Simulation summary

HSE06 at r²SCAN's lattice run on monoclinic ZrO2 (space group P21/c), C on O's site next to Hf on Zr's site, charge +4, at a 3-fold site of O, C1 symmetry (remark: the structure may be metastable in r2SCAN) finished: mean C–O distance (defect C to 2 O neighbours) = 1.303 Å
r²SCAN molecular dynamics run on O-modified Cu(111) (9.1 O nm⁻² added to the bare surface), recoil ejection of CuO from the surface, kick along the outward normal to the group CuO as a whole with ligands that it shared with its neighbours, which has 6 Cu-Cu, 1 Cu-O and 2 O-Cu bonds to the surface and whose Cu lies 0.75 Å below the highest atom, 0.66 nm² cell at 0 K, one trajectory after a recoil of 11.09 eV (remark: may be off, as the trajectory didn't conserve energy well) finished: change in potential energy ΔU at t = 10.03 fs = 1.10 eV, change in potential energy ΔU at t = 21.1 fs = 2.66 eV, change in potential energy ΔU at t = 32.97 fs = 4.13 eV, change in potential energy ΔU at t = 48.4 fs = 5.52 eV, change in potential energy ΔU at t = 63.94 fs = 6.47 eV, change in potential energy ΔU at t = 81.58 fs = 7.28 eV
LAK on r²SCAN geometries run on rutile GeO2 (P42/mnm) with a 6.25% Sn fraction on the Ge sublattice (2.2×10²¹ cm⁻³), periodic array of neutral dopants, at the undoped r2SCAN lattice, no spin-orbit coupling (remark: not checked against measurements) finished: conduction band velocity normalized to the undoped band's at the level one electron per dopant would reach (corrected for the dopant array's band folding) = 1, spectral weight of the unfolded conduction band at the level corresponding to one electron per dopant = 98 %, site-projected CB weight on Sn (at the filling level for 1 electron/dopant) = 2.2 %, wavefunction weight of the undoped conduction band on the replaced atom, at the nominal Fermi level for one electron per impurity atom = 3.4 %
DFT-r2SCAN run on WSi2 (space group I4/mmm), Os migration by the vacancy mechanism, on W's site, paired with a vacancy of W (remark: this method missed its lab check; may not be converged with the cell's size; an upper bound) finished: activation energy of diffusion at a fixed vacancy concentration = 6.76 eV
harmonic transition-state theory on rev-vdW-DF2 run on reaction Ru(Me-amd)2(CO)2* → Ru(Me-amd)(CO)2* + Me-amd* on Ru(0001) precovered with 1.3 Me-amd per nm², 1.59 nm² cell, Me-amd: N,N'-dimethylacetamidinate (remark: this method missed its lab check on clean surfaces' barriers; the search may have missed a lower arrangement of the layer; may be too fast, as any rise to the separated fragments isn't counted) finished: decadic logarithm of the forward rate coefficient in s⁻¹ at 200 °C = 9.0, decadic logarithm of the forward rate coefficient in s⁻¹ at 300 °C = 9.7, decadic logarithm of the forward rate coefficient in s⁻¹ at 400 °C = 10.2, log10 of the reactive uptake coefficient at 300 °C, excluding site blocking by the layer = 0.0
ωB97M-V/SMD//B3LYP-D4 run on transition state 3 of the MoO2(OH)-OMoO2OH + HF2⁻ reaction in water (Mo–O scission pathway, cluster model of MoO3), 3 further explicit waters, etchant at 1 mol/L, a path on which the metal first binds the new group; at this point: Mo-O breaks finished: Wiberg index of the scissile Mo–O bond to the leaving group = 0.05
optB86b-vdW on r²SCAN geometries run on IrSi (space group Pnma), In migration by the vacancy mechanism, on Si's site, paired with a vacancy of Si, axes b < a < c, rich limits set by the pure elements or spontaneous vacancies, ignoring other compounds (remark: the same calculation in r2SCAN missed its lab check; an upper bound; diffusion in real samples may be far faster) finished: activation energy of diffusion with equilibrium vacancies, Ir-rich = 3.22 eV, activation energy of diffusion with equilibrium vacancies, Si-rich = 4.52 eV
ωB97M-V/SMD//B3LYP-D4 run on aqueous Si–Si hydrolysis of the silicon model cluster SiH(SiH3)2–SiH3, 6 further explicit waters, in pure water, associative path (remark: this method missed its lab check) finished: ΔG of the reactant complex vs. separated reactants (25 °C) = 20.8 kJ mol⁻¹, ΔG(INT) vs. separated reactants (adduct, 25 °C) = 109.7 kJ mol⁻¹, G(TS2) − G(separated reactants) for Si–Si cleavage with H transfer at 25 °C = 140.2 kJ mol⁻¹, relative Gibbs energy of the post-reaction complex (25 °C, separated reactants as zero) = -29.4 kJ mol⁻¹
r²SCAN+rVV10 run on zinc blende ZnO co-doped with 8.33% Na and 8.33% In on the cation sites, stress-free, one quasi-random Zn40Na4In4O48 cell (remark: not checked against measurements) finished: unit-cell parameter a = 4.607 Å
HSE06 ΔSCF on r²SCAN+rVV10 geometries run on bare hexagonal La2O3(0001) surface, O atom (bonded to Ru, and to La of the surface; one of 3 alike) of intact adsorbed RuO4, coverage 0.83 per nm² (remark: its lab check passed, but had no case like this; a little less sure, as it converged slowly) finished: binding energy Eb of the oxygen 1s level with respect to the vacuum level of the surface without adsorbates (calibrated to one measured line) = 535.45 eV
DFT-PBEsol run on α-cristobalite SiO2(101) with a surface NH2 density of 4.9 nm⁻², band of the symmetric N-H stretch of weakly hydrogen-bonded NH2 bonded to Si (2 modes per cell) at the reacting site after the step N-H* + HfCl4 → N-HfCl3* + HCl, 1.6 nm² cell (remark: such values missed their lab check in r2SCAN+rVV10; one of several forms of this termination; the product may have lower forms) finished: intensity-weighted band centre (harmonic) = 3332 1/cm
DD-PBE0 on HSE06 geometries run on hexagonal GaN, Sn–Mn complex (Sn(Ga)–Mn(Ga)), charge 0, spin 5/2, about C1 symmetry, nucleus: Ga with 4 N at 1.91 to 1.96 Å, 3.19 Å from the atom with the most spin finished: e²qQ/h for ⁶⁹Ga = -9.14 MHz, net unpaired spin inside the atomic Voronoi polyhedron = 0.007 electrons